DFT results

Q: What does PBEsol give for a (101) slab of Ta4MnSi in P4/mcc (7.8 Å thick film)?
A: The DOS within ~0.2 eV of E_F is 1.028 states/eV per atom.

Task: estimate the MS0 result for the (001) surface of CsAlTe2 in C2/c (11.9 Å film) (remark: doubtful: it includes the strain energy of another functional's geometry).
Answer: surface energy γ 0.3 J/m²